crystal & symmetry & theory & lowest q = 0 optical phonon frequency ν$_{opt}$ (minus sign if imaginary) [cm^-1] \\
\hline
β-Sn$_{3}$N$_{4}$ & - & PET-OMat-S (machine-learned potential) & -148.8 \\
PtNiGe & #59 & DFT (PBEsol) & 58.47 \\